BLYP gives Mg$_{4}$CsSb$_{3}$ [P4/mmm] (P = 2 GPa) (remark: without LO-TO splitting) a highest-frequency Γ mode without LO–TO splitting of 274 1/cm.
DFT-PBEsol gives Co$_{4}$Mo [I4/m] an aggregate shear-wave velocity V$_{S}$ of 3.477 km/s and an elastic-constant Debye temperature T$_{D}$ of 518.1 K.
DFT (LDA) predicts that YMg$_{3}$ [Pm$\bar{3}$m] (remark: without LO-TO splitting) has a highest-frequency Γ mode without LO–TO splitting of 233 1/cm.
DFT-PBEsol gives Nb$_{2}$Ta$_{5}$ [R$\bar{3}$m] a bulk resistivity at room temperature of 16.6 μΩ·cm.